formula & space group & system & theory & remark & result \\
\hline
hydroxylated monoclinic ZrO2(-111), with 4.5 bridging OH per nm² & - & reaction Ru(tmm)(CO)3 → Ru(tmm)(CO)2* + CO (Ru(tmm)(CO)3 = tricarbonyl(trimethylenemethane)ruthenium) at a full inhibitor layer of bis(dimethylamino)dimethylsilane (bound by SiMe2(NMe2)2 + H* → SiC4H12N* + C2H7N; 2.3 per nm²), less one molecule per cell,, 1.33 nm² cell, gas at 10 Pa & transition-state theory on ωB97M-V//r²SCAN+rVV10 & not checked against measurements; an unconfirmed saddle; with estimated vibrations & activation energy of the reaction from the adsorbed state, from the local Arrhenius slope at 250 °C 1.56 eV; decadic logarithm of the rate coefficient in s⁻¹ for reaction out of the adsorbed state at 250 °C -2.0; log10(k_−1/s⁻¹) for the reverse step at 250 °C 7.3; log10 of the reaction probability per surface collision at 250 °C -9.1 \\
compacted SiO2 glass & - & one CH4 molecule, at one cell's lowest site, centred 2.97 Å from the nearest atom of the undisturbed glass, closest contact H to O 2.52 Å, at rest & r²SCAN+rVV10 & the glass is a bond-switching model & highest harmonic frequency from the guest-only partial Hessian 3200 1/cm; 2nd largest harmonic wavenumber of the guest species with the host immobilized 3160 1/cm; rigid-host harmonic frequency ω of guest mode 3 (in descending order of frequency) 3150 1/cm; 4th highest harmonic vibrational wavenumber of the guest in the rigid glass 3040 1/cm; 5th highest harmonic vibrational wavenumber of the guest in the rigid glass 1540 1/cm; 6th highest harmonic vibrational wavenumber of the guest in the rigid glass 1530 1/cm \\
monoclinic HfO2(010) between Pt(111) electrodes & - & Pt atom (bonded to 12 Pt at 2.74 to 2.85 Å; 4.6 Å into the electrode from the electrode's outer plane) in a stack & LAK ΔSCF on r²SCAN geometries & atoms' shifts narrowly missed their lab check; one small model of the interface & Pt 4f core-level shift relative to the mean binding energy inside the electrode -0.01 eV \\
the Σ49 (853)[-111] symmetric tilt grain boundary in fcc Ir & - & - & LAK + Landauer transport & the same calculation in r2SCAN missed its lab check & specific resistance 0.736 fΩ m²; electron reflection coefficient R (mean) 59.1 %; area-normalized Landauer conductance 0.8041 ×10¹⁵ S/m² \\
aqueous [Co(NH3)2(H2O)4]³⁺ ion & - & octahedral, singlet & B3LYP-D4/C-PCM with no outer waters & - & max. harmonic vib. freq. 3776 1/cm \\
amorphous InGaZnO4 & - & O atom (bonded to 2 Ga and 2 Zn; 3.72 Å from the defect) at interstitial H (charge -1; as H on metal; nearest metals In at 1.9 Å, Ga at 2.0 Å, Zn at 2.6 Å, Ga at 3.1 Å and Zn at 3.4 Å) & r2SCAN meta-GGA & such values missed their lab check; a learned potential made the glass; usually not the lowest form at this charge & electric quadrupole coupling constant C_Q of the O-17 nucleus -2.74 MHz; electric field gradient asymmetry parameter 0.75 \\
WO2Cl adsorbed on W(110) & - & - & detailed balance with unit sticking on r²SCAN+rVV10//rev-vdW-DF2 & the same calculation in rev-vdW-DF2 missed its lab check on binding energies & log₁₀ of the desorption rate coefficient in s⁻¹ at 200 °C -42.2; log₁₀ of the desorption rate coefficient in s⁻¹ at 300 °C -31.6; log₁₀ of the desorption rate coefficient in s⁻¹ at 400 °C -24.2 \\
organosilicate glass (SiCOH) with one methyl group to each Si (modelled as Si22C22O33H66) & - & reaction Si-CH3 + HCl → Si-Cl + CH4 of one molecule with one Si-CH3 bond, at one 1.84 Å bond picked as typical, with the attacked Si bonded to 3 O and 1 C, and the leaving C to 3 H and 1 Si at angles of 109°, 112° and 112° to the bond & r²SCAN on r²SCAN+rVV10 geometries & the same calculation in r2SCAN+rVV10 missed its lab check on reaction energies; the glass is a bond-switching model & reaction energy (relative to the gas-phase molecule and pristine glass, by-product in the gas phase, negative if exothermic) -1.10 eV \\
the reaction Cu(Cp)* + H* → Cu* + CpH* on Al-terminated θ-CuAl2(001) & - & - & RPBE//rev-vdW-DF2 & this method puts whole depositions too far uphill; the surface itself rearranges & ΔE of reaction with adsorbates at infinite separation 0.01 eV \\
substitutional copper on an zirconium site in a-Zr41Si11N48 & - & mean over sites & PBEsol on r²SCAN geometries & not checked against measurements; a learned potential made the glass; other atoms move most in some hops; some hops don't start from their lowest state; only 2 sites gave a value; sites were chosen for an easy hop of the host's atom & migration barrier into a neighboring Zr vacancy 0.22 eV \\
the gas-phase dissociative electron attachment e⁻ + SiMe2F → SiMeF + CH3⁻ & - & - & PBE0-D3(BJ)//ωB97X-D3(BJ) & not checked against measurements & 0 K thermochemical limit for the reaction 2.57 eV \\
Ru(0001) (clean surface) & - & Cl atom (bonded to 3 Ru of the surface) of reacted HCl (split into Cl (on Ru) and H (on Ru)), coverage 0.99 per nm² & r²SCAN ΔSCF on r²SCAN+rVV10 geometries & not checked against measurements; other products may be lower & Cl 2p3/2 core-level shift (CLS) from Cl bound to H in gas-phase HCl after conversion to the vacuum scale by adding the adsorbate-free surface's work function -3.48 eV; initial-state term of ΔE_B(Cl 2p3/2) relative to Cl attached to H in HCl gas, after adding the work function Φ of the adsorbate-free surface 1.02 eV; final-state component ΔE_final of the Cl 2p3/2 shift from Cl bonded to H in HCl gas, after addition of the work function of the surface without adsorbate -4.50 eV \\
gas-phase electron-impact dissociative ionization e + MoSF → MoS⁺ + F + 2e & - & - & B2GP-PLYP-D3(BJ)//ωB97X-D3(BJ) & not checked against measurements; spin-contaminated & 0 K thermochemical limit for the reaction 13.05 eV \\
O vacancy with Mg in place of Hf beside it near the interface of amorphous HfO2 on amorphous InGaZnO4 & - & 0.0 Å into the amorphous HfO2 from interface 1 & HISS & one site in one model; includes a wider rearrangement of the stack; a lower structure may be missing; a hybrid's energy for a metal is a doubtful reference; not checked against measurements & passivation reaction energy (negative if exothermic) exchanging atoms with hcp Mg and hcp Hf (Fermi level at mid-gap of amorphous InGaZnO4) 6.77 eV \\
Ni(PF3)2* → Ni(PF3)* + PF3* on Al/Ni-terminated NiAl(110) & - & - & RPBE//rev-vdW-DF2 & - & activation energy (E_a) relative to the adsorbed reactant state 0.56 eV \\
10-cation-layer free-standing (110) slab of NaCl-type MgO (Fm-3m) & - & 2×2 cell, with 2 × (O added as a peroxide) on each face per 50 Å² cell & r²SCAN+rVV10 & not checked against measurements & effective coordination number (ECN) in cation layer 1 from the surface, top and bottom averaged 3.9; effective coordination number (ECN) in cation layer 2 from the surface, top and bottom averaged 5.9; effective coordination number (ECN) in cation layer 3 from the surface, top and bottom averaged 5.9; effective coordination number (ECN) in cation layer 4 from the surface, top and bottom averaged 6.0; effective coordination number (ECN) in cation layer 5 from the surface, top and bottom averaged 6.0 \\
the aqueous cleavage of the Ge-O bond of GeCl(OH)2-OGeH3 (a cluster model of GeO2) by HCl & - & 3 further explicit waters, etchant at 1 mol/L, its parts already together, associative path & ωB97M-V/SMD//B3LYP-D4 & this method missed its lab check & electronic energy of the post-reactive complex measured from the reactants at infinite separation -37.9 kJ/mol \\
ruthenium interstitial in amorphous W2N & - & relaxed from the largest voids, mean over sites & r2SCAN meta-GGA & not checked against measurements; a learned potential made the glass & heat of solution relative to bulk Ru 0.23 eV \\
SiI3N(CH3)2 adsorbed on Si-terminated tetragonal MoSi2(112) & - & - & RPBE//rev-vdW-DF2 & the same calculation in rev-vdW-DF2 missed its lab check & ΔE_ads (negative for stable adsorption) 0.45 eV; formation energy relative to CH4(g), NH3(g), SiH4(g), HI(g) and H2(g) 0.66 eV \\
a shorted capacitor of tetragonal (P4mm) BaTiO3 (001) between Cr(001) electrodes & - & 16 cation planes thick, ending in TiO2 below and BaO above, bcc Cr strained to fit the film, single domain, polarized away from the top interface, reached by spontaneous reversal from the opposite polarity, planes counted from the interface that the polarization points away from & r²SCAN+rVV10 & not checked against measurements & polar cation–anion off-centring along the film normal in cation layer 1 0.61 Å; polar cation–anion off-centring along the film normal in cation layer 2 0.27 Å; polar cation–anion off-centring along the film normal in cation layer 3 0.22 Å; polar cation–anion off-centring along the film normal in cation layer 4 0.20 Å; polar cation–anion off-centring along the film normal in cation layer 5 0.16 Å; polar cation–anion off-centring along the film normal in cation layer 6 0.17 Å \\
amorphous Al3O3N network & - & one He atom & r²SCAN+rVV10 & not checked against measurements; a learned potential made the glass & permeation energy barrier ΔE_perm (top of the easiest pathway through the glass, with the free gas as zero), median value for 5 cells 1.88 eV; median ZPE-corrected permeation barrier over 5 cells, from the free gas to the highest point of the easiest path through the amorphous network 1.97 eV; median migration energy E_m of 5 model cells (deepest site to the peak of the lowest-barrier path across the glass) 1.59 eV; ZPE-corrected diffusion barrier (highest point on the lowest-barrier path through the glass, relative to the most stable site, median of 5 cells) 1.62 eV \\
amorphous form of Ga2O3 & - & O atom (bonded to 3 Ga; 2.59 Å from the defect) at an O vacancy (charge 0; the missing O was bonded to 3 Ga; nearest metals Ga at 1.5 Å, Ga at 1.7 Å, Ga at 2.2 Å, Ga at 3.3 Å and Ga at 3.5 Å) & r2SCAN meta-GGA & such values missed their lab check; a learned potential made the glass & electric quadrupole coupling constant C_Q of the O-17 nucleus 5.58 MHz; electric field gradient asymmetry parameter 0.79 \\
β-silicon nitride & - & Ti atom occupying a Si lattice site, charge -1, spin 1/2, about Cs symmetry, nucleus: Si with 4 N at 1.67 to 1.76 Å, 2.97 Å from the atom with the most spin & r²SCAN on HSE06 geometries & the isotropic part lacks core polarization & A_iso(²⁹Si) -29.6 MHz; ²⁹Si anisotropic HFCC A_aniso (A∥ = A_iso + 2A_aniso) -0.94 MHz \\
bare RuAl(110) & - & surface Al atom (bonded to 6 Ru and 4 Al, and to 2 Co of the adsorbate; 0.1 Å below the adsorbate-free surface's top heavy atom) beside reacted dicobalt hexacarbonyl tert-butylacetylene (split into C10H9Co2O4 (on Al and Ru), 2 × CO (on Ru) and H (on Ru)), coverage 1.00 per nm² & r²SCAN ΔSCF on r²SCAN+rVV10 geometries & its lab check passed, but had no case like this; other products may be lower & XPS chemical shift of Al 2p3/2 from the substrate component 0.39 eV; Al 2p3/2 core-level shift excluding final-state screening, relative to the same line of the substrate 0.41 eV; final-state term of ΔE_B(Al 2p3/2) relative to the substrate peak -0.02 eV \\
Rh(111) with 9.1 F per nm² on its terrace & - & etch step *RhF2 + *F → RhF3(g) (the Rh is an adatom, and takes F from the terrace), 0.99 nm² cell & r²SCAN+rVV10 & not checked against measurements; a higher saddle may lie on the way; r2SCAN+rVV10's magnetism here may be an artefact & activation energy 0.12 eV; reverse activation barrier relative to the adsorbed products 0.19 eV \\
the gas-phase dissociation WO2Me → W(O)Me + O & - & - & PBE0-D3(BJ)//ωB97X-D3(BJ) & not checked against measurements & bond strength (BDE, 0 K) 7.27 eV \\
diamond cubic Si & Fd-3m & interstitial Sc, charge 0, spin 3/2, about Td symmetry, nucleus: Si with 4 Si at 2.34 to 2.45 Å and 1 Sc at 2.79 Å, 2.79 Å from the atom with the most spin, mean of 6 alike & HSE06 hybrid DFT & the ground state is unsure; sensitive to the k-mesh & Voronoi spin population of the atom 0.124 electrons; site-projected net spin of p character (PAW sphere) 0.026 electrons; atomic d spin population ρ_d (PAW sphere) 0.005 electrons \\
an O vacancy near the interface of amorphous ZrO2 on amorphous Al2O3 & - & 0.1 Å into the amorphous Al2O3 from interface 1, at a site bonded to 1 Al + 2 Zr & HSE06 hybrid DFT & one site in one model; the defect moves or rebonds away from this site; this method missed its lab check & 91Zr isotropic hyperfine interaction at the main spin-bearing atom, charge state +1 -53.0 MHz \\
amorphous Ga-Zn-O with Ga:Zn = 1:2 & - & Zn atom (bonded to 4 O; 3.98 Å from the defect) at interstitial H (charge -1; as a hydroxyl; nearest metals Ga at 2.3 Å, Zn at 2.4 Å, Ga at 2.7 Å, Ga at 2.8 Å and Zn at 2.9 Å) & LAK on r²SCAN geometries & such values missed their lab check; a learned potential made the glass; metals trap two of the electrons, and in HSE06 such forms are almost never as stable as charge +1 & zinc-67 quadrupolar coupling C_Q 16.2 MHz \\
slab model of the orthorhombic Pca21 HfO2 (001) surface (free-standing, 6 cation layers) & - & polar axis c, with 1 × (O²⁻ added on the positive face and O²⁻ taken off on the negative face) per 26 Å² cell, faces named by its polarization as cut & r²SCAN+rVV10 & not checked against measurements & E(parent bulk) − E(monoclinic P21/c bulk) 44.8 meV per cation \\
cyclo[CH2CH2CHCHCH] adsorbed on Al-terminated Al3Ti(110) & - & - & optB88-vdW//rev-vdW-DF2 & the same calculation in rev-vdW-DF2 missed its lab check & ΔE_form (ref. CH4(g) and H2(g)) 4.59 eV \\
the gas-phase insertion MoOCl4 + SiCl2 → MoO(SiCl3)Cl3 & - & - & PBE0-D3(BJ)//ωB97X-D3(BJ) & the same calculation in ωB97M-V missed its lab check on transition metals' reaction enthalpies & 298 K reaction enthalpy -205.7 kJ/mol \\